Computed values

Formula & System & Functional & Remark & Result \\
\hline
amorphous InGaZnO4 (cooled at 3 K/ps) & O atom (neighbours Ga at 1.84 Å (which has 4 O), Ga at 1.86 Å (4 O), Zn at 2.07 Å (5 O); H at 2.27 Å; 2.27 Å from the defect) at interstitial H (charge -1; as H on metal; nearest metals In at 1.8 Å, Ga at 1.9 Å, Ga at 2.5 Å, Ga at 2.8 Å and In at 3.8 Å) & HSE06 on r2SCAN geometries & such values missed their lab check; a learned potential made the glass; usually not the lowest form at this charge; includes a lasting rearrangement of the glass & ¹⁷O NMR quadrupolar coupling parameter C_Q -3.87 MHz; asymmetry parameter η of the electric field gradient tensor 0.75 \\
dissociation of gaseous MgF(OH) into MgF and OH & - & B2GP-PLYP-D3(BJ)//ωB97X-D3(BJ) & not checked against measurements & energy required to break the bond at T = 0 K 4.59 eV \\
amorphous SiO₂ surface with OH at an areal density of 4.1 nm⁻² & Si atom (in H8NSi3; bonded to 2 H and N, and to O of the surface) of the adsorbed product of the step O-H* + SiH3(NSi2H6) → O-SiH2(NSi2H6)* + H2, coverage 0.69 per nm² & r2SCAN ΔSCF on r2SCAN+rVV10 geometries & not checked against measurements; one small patch, and a learned potential made the glass; the surface is metastable, as it has a lower form; the product may have lower forms & shift in Si 2p3/2 binding energy from that of Si bonded to 3 H and N in SiH₃(NSi₂H₆) vapor 0.34 eV; initial-state part of the Si 2p3/2 shift (relative to Si bonded to 3 H and N in gaseous SiH3(NSi2H6)) 0.92 eV; final-state (screening) part of the Si 2p3/2 shift (relative to Si bonded to 3 H and N in gaseous SiH3(NSi2H6)) -0.58 eV \\
SF₄ on clean Cu(111) & coverage 1.14 per nm², intact & r2SCAN+rVV10 & - & deformation energy of the surface 0.02 eV; E(adsorbate in adsorbed geometry) − E(relaxed free adsorbate) 0.04 eV; interaction energy (E_int) of the distorted fragments, adsorbate and surface -0.51 eV; nonlocal dispersion contribution to the adsorption energy -0.32 eV; change in zero-point energy upon adsorption 0.00 eV; highest harmonic vibrational frequency of the adsorbate 769 cm⁻¹ \\
zinc blende AlN with Zn on 25% of the cation sites and Hf on 25% of the cation sites & stress-free, one quasi-random Al24Zn12Hf12N48 cell & LDA & not checked against measurements & a-axis lattice parameter 4.519 Å \\
single gas-phase pair of neutral Zn and W atoms & lowest electronic state found, relative to the separate atoms & scalar-relativistic CCSD(T) & not checked against measurements; lacks spin-orbit coupling, which matters here & interaction potential at an internuclear distance of 1 Å 160.4 eV; interaction potential at an internuclear distance of 1.1 Å 101.0 eV; interaction potential at an internuclear distance of 1.2 Å 64.49 eV; interaction potential at an internuclear distance of 1.3 Å 41.93 eV; interaction potential at an internuclear distance of 1.4 Å 27.74 eV; interaction potential at an internuclear distance of 1.5 Å 18.53 eV \\
NH⁻ formation from gaseous HN₃ by electron-induced ion-pair dissociation, leaving N₂⁺ & parent molecule: hydrazoic acid & PBE0-D3(BJ)//ωB97X-D3(BJ) & not checked against measurements & thermodynamic threshold energy at 0 K 16.50 eV \\
RuO₄* → RuO₃* + O* on Ru(0001) already carrying 7.9 × 10¹⁴ H adatoms/cm² & 1.02 nm² cell & optB88-vdW//rev-vdW-DF2 & the same calculation in rev-vdW-DF2 missed its lab check on clean surfaces' barriers; no saddle, as the path falls straight to the products; the top lies below the separated reactants or products & highest energy on the proposed pathway, relative to the vapour-phase reactant -4.41 eV \\